1. Ti2CrRh5 [Pbam]: r²SCAN Cr–Rh nearest-neighbor distance 2.56 angstrom, Ti–Rh nearest-neighbor distance 2.62 angstrom